DFT results

formula, system, functional, remark, initial-state In 1s binding-energy shift (relative to its element's mean in the defect-free film) [eV], initial-state In 1s binding-energy shift (relative to the same atom without the defect) [eV]
a-InGaZnO4 (cooling rate 270 K/ps), "In atom (neighbours O at 2.10, 2.13, 2.19, 2.26 and 2.55 Å; H at 1.78 Å; nearest metal Ga at 3.01 Å; 1.78 Å from the defect) at an O vacancy holding two H (charge 0; as two H on metals; the missing O was bonded to 2 In and 1 Ga; nearest metals Ga at 1.8 Å, In at 2.3 Å, Zn at 2.8 Å, In at 2.9 Å and Zn at 3.5 Å)", r2SCAN, not checked against measurements; a learned potential made the glass; includes a lasting rearrangement of the glass; with the core hole its sign may differ, 0.16, 0.02